Sr2LaTaO6 (space group P2_1/c, No. 14) was studied in r²SCAN, where its net moment equals 0.0 μB per atom. TiPd2Zn (space group Fm-3m, No. 225) was studied in r²SCAN, where its net moment equals 0.0 μB per atom. Within r²SCAN+rVV10, Al(PO3NH3)(SO4) (space group P3) is found to have a net moment of 0.0 μB per atom. Within r²SCAN, CoPdSn2Te2 (space group Pca2_1, No. 29) is found to have a net moment of 0.0 μB per atom. LaMgPdGe2 (space group I-4m2, No. 119) was studied in r²SCAN, where its net moment equals 0.0 μB per atom. CrVO4-type InPO4 was studied in HSEsol, where its net moment equals 0.0 μB per atom. Within r²SCANh, Sr5Ir2O9 (space group P321) is found to have a net moment of 0.0 μB per atom. BaBe12B (space group Fm-3c, No. 226) was studied in r²SCAN, where its net moment equals 0.0 μB per atom. Within PBEsol, HfCu6Ga4Al2 (space group Immm, No. 71) is found to have a net moment of 0.0 μB per atom. La4Y2O9 (space group P2_1/c, No. 14) was studied in r²SCAN, where its net moment equals 0.0 μB per atom. VMo7 (space group P4/mmm) was studied in r²SCAN, where its net moment equals 0.0 μB per atom. CaZr(SO4)F4 (space group I-4) was studied in HSE06, where its net moment equals 0.0 μB per atom.